First-principles data

| crystal | symmetry | case | functional | N(E) within ~0.4 eV of EF [states/eV per atom] |
|---|---|---|---|---|
| ordered TiSi0.75Ge0.25 | Fmmm | Al substitutional on Si (Al_Si) (next to 4 Si and 8 Ti), 16.7% Al-doped | SCAN | 0.550 |